Simulation summary

compound  case  method  remark  log10 of the reactive sticking probability at 300 °C, assuming no blocking by the layer
the reaction Ru(cymene)(chd)* → Ru(cyclo[C(CH(CH2)(CH3))CHCHC(CH3)CHCH])(chd)* + H* on Ru(10-15) precovered with 5.9 NH per nm²  1.69 nm² cell, chd: 1,3-cyclohexadiene, cymene: p-cymene  harmonic transition-state theory on optB88-vdW//rev-vdW-DF2  the same calculation in rev-vdW-DF2 missed its lab check on clean surfaces' barriers; the layer rearranges into a higher form than its reference, and a lower one may exist; the search may have missed a lower arrangement of the layer; a lower path, on which other bonds change too, may exist; may be too fast, as any rise to the separated fragments isn't counted  0.0